C20H32CdN4O6S2 in P-1 / HSE06 / theoretical min. direct gap 4.06 eV / theoretical SOC-corrected band gap 4.01 eV
CoHC5O4 in C2/m / HSE06 / theoretical min. direct gap 2.92 eV
C₁₇H₁₆ClN₃O₂ in P1̄ / r2SCAN+rVV10 / theoretical min. direct gap 2.22 eV
LiYOTe in P4/nmm / HSE06 / theoretical min. direct gap 3.04 eV / theoretical SOC-corrected band gap 2.24 eV / theoretical direct gap Eg,dir with spin-orbit coupling included 2.75 eV